Relaxed structures from a DFT study of these cases:
- H2O adsorbed on a full inhibitor layer of butanethiol (bound by BuSH → C4H9S* + H*; 5.1 per nm²) on bare C54-TiSi2(001)
- the reaction C4H9S* + H2O → BuSH + OH* at a full inhibitor layer of butanethiol (bound by BuSH → C4H9S* + H*; 5.1 per nm²) on bare C54-TiSi2(001)

They can include metastable forms and reference structures, such as a clean host or a free molecule. Learned potentials proposed many of the starting structures, and made any amorphous part.

A slab (C28H72OS7Si64Ti32), relaxed in r2SCAN+rVV10 with the first 48 atoms held:
204
Lattice="12.5473 0 0 -1.763 12.492 0 0 0 30" pbc="T T F"
Si 4.962 0.254 6
Ti 2.242 0.781 6
Si 12.07 1.307 6
Si 9.447 1.816 6
Ti 6.727 2.342 6
Si 4.008 2.869 6
Si 1.384 3.377 6
Ti 11.212 3.904 6
Si 8.493 4.43 6
Si 5.869 4.939 6
Ti 3.15 5.465 6
Si 0.43 5.992 6
Si 10.354 6.5 6
Ti 7.634 7.027 6
Si 4.915 7.553 6
Si 2.292 8.062 6
Ti -0.428 8.588 6
Si 9.4 9.115 6
Si 6.776 9.623 6
Ti 4.057 10.15 6
Si 1.338 10.676 6
Si -1.286 11.184 6
Ti 8.542 11.711 6
Si 5.822 12.238 6
Ti 0 0 8.127
Si 9.828 0.527 8.127
Si 7.204 1.035 8.127
Ti 4.485 1.562 8.127
Si 1.765 2.088 8.127
Si 11.689 2.596 8.127
Ti 8.97 3.123 8.127
Si 6.25 3.65 8.127
Si 3.627 4.158 8.127
Ti 0.907 4.684 8.127
Si 10.735 5.211 8.127
Si 8.112 5.719 8.127
Ti 5.392 6.246 8.127
Si 2.673 6.773 8.127
Si 0.049 7.281 8.127
Ti 9.877 7.808 8.127
Si 7.158 8.334 8.127
Si 4.534 8.842 8.127
Ti 1.814 9.369 8.127
Si -0.905 9.896 8.127
Si 9.019 10.404 8.127
Ti 6.299 10.93 8.127
Si 3.58 11.457 8.127
Si 0.956 11.965 8.127
Si 0.942 1.048 10.245
Si -0.006 3.645 10.238
Si 6.321 7.27 10.223
Ti 3.588 7.788 10.233
Si 0.891 8.303 10.237
Si 10.767 8.842 10.248
Si 3.582 0.503 10.254
Ti 10.77 1.568 10.275
Si 8.041 2.108 10.27
Si 5.455 2.566 10.292
Ti 2.692 3.159 10.299
Si 9.9 4.198 10.264
Ti 7.194 4.681 10.276
Si 4.473 5.188 10.294
Si 1.831 5.727 10.27
Ti -0.858 6.233 10.287
Si 8.912 6.809 10.315
Ti 8.065 9.372 10.339
Si 5.298 9.868 10.261
Si 2.784 10.424 10.322
Ti 0.013 10.944 10.324
Si 9.863 11.399 10.273
Si 7.266 12.003 10.286
Ti 4.544 12.475 10.393
Si 3.144 1.694 12.246
Si 6.806 10.736 12.219
Si 11.476 0.228 12.265
Si 10.227 2.979 12.314
Si -0.419 4.762 12.31
Si 6.563 5.961 12.298
Si 2.746 8.988 12.269
Si 0.35 9.419 12.306
Ti 0.465 2.326 12.43
Si 3.861 6.477 12.355
Si 11.034 7.577 12.355
Ti 5.703 8.46 12.413
Ti 10.323 10.052 12.441
Ti 8.55 0.928 12.483
Si 7.693 3.379 12.458
Ti 4.931 3.766 12.468
Si 2.215 4.521 12.505
Ti 9.407 5.526 12.49
Ti 1.209 6.956 12.468
Ti 2.265 11.691 12.489
Si -0.353 12.385 12.483
Si 8.373 8.113 12.615
Si 5.802 1.157 12.7
H 5.901 5.061 13.494
H 4.662 7.236 13.547
H 7.091 0.924 13.634
H 5.519 2.416 13.65
H 10.58 6.523 13.557
H 8.744 6.904 13.609
H 7.204 8.5 13.709
Si 8.398 11.529 13.724
H 4.97 0.226 13.753
S 4.039 9.984 13.777
S 3.272 3.702 14.379
S 0.59 11.523 14.435
S 8.531 4.296 14.468
O 9.543 10.51 14.534
S -0.076 1.864 14.675
S 0.524 6.687 14.743
S 9.394 0.597 15
H 0.019 9.029 15.039
H 10.199 11.015 15.044
H 7.181 6.248 15.061
H 3.123 8.164 15.081
H 11.139 8.011 15.215
H 5.579 11.838 15.248
H 3.127 1.147 15.329
H 11.434 3.943 15.305
C 3.344 9.209 15.304
H 4.448 5.525 15.473
C -0.35 8.107 15.489
H 2.4 9.722 15.499
H 0.626 3.976 15.562
C 7.561 5.377 15.601
H 2.68 5.678 15.637
C -0.27 3.366 15.696
C 3.522 4.983 15.681
C 2.68 0.254 15.77
H 6.802 1.712 15.839
C 6.207 12.399 15.94
H 6.708 4.79 15.957
H 1.706 0.533 16.174
H 5.23 8.789 16.246
H 9.338 6.32 16.344
H 2.786 11.897 16.418
C 4.309 9.344 16.467
C 7.205 1.039 16.607
H 4.598 10.39 16.601
C 8.464 5.794 16.748
H 6.619 11.714 16.686
C 1.799 12.124 16.839
H 4.436 3.572 17.018
C 3.573 4.248 17.012
C -0.206 8.179 16.998
H -0.697 10.273 17.024
H 6.341 0.596 17.115
H 8.8 2.4 17.086
H 2.687 3.607 17.097
C 12.063 3.033 17.162
H 1.368 11.168 17.16
H 11.154 2.43 17.27
H 8.847 4.899 17.254
H 7.43 7.606 17.26
H 0.853 8.278 17.261
H 10.49 9.221 17.353
H 0.344 2.414 17.529
H -0.553 7.247 17.459
C 8.027 1.835 17.616
H 11.193 4.953 17.56
H 3.301 7.818 17.59
C -0.99 9.362 17.562
H 4.22 1.463 17.759
H 6.639 3.493 17.796
C 7.752 6.684 17.759
C 3.679 8.83 17.757
H 0.35 4.857 17.936
C -0.593 4.301 18.003
H 2.807 9.448 17.995
C 3.712 0.541 18.056
H 4.509 5.831 18.137
H 6.84 6.181 18.104
C 3.637 5.172 18.22
H 2.755 5.823 18.218
H 8.551 1.14 18.284
H 2.717 0.841 18.404
C 7.166 2.784 18.439
H 9.562 7.499 18.623
H 5.513 8.198 18.725
C 4.651 8.837 18.928
H 3.703 12.043 18.876
H 6.413 2.233 19.008
C 8.64 7.015 18.951
H 7.765 3.362 19.147
C -0.766 9.556 19.055
H 5.026 9.846 19.12
C 2.706 12.361 19.194
H 0.29 9.744 19.267
H -1.34 10.398 19.446
H 10.661 3.485 19.537
C 11.611 4.021 19.459
C 3.695 4.394 19.528
H 8.92 6.106 19.489
H 2.177 11.471 19.544
H 2.82 3.748 19.632
H 4.582 3.758 19.565
H -1.056 8.663 19.616
H 8.142 7.684 19.656
H 4.175 8.479 19.843
H -0.171 3.403 19.935
H 4.59 0.541 20.047
H 11.521 4.944 20.037
H 3.724 5.06 20.392
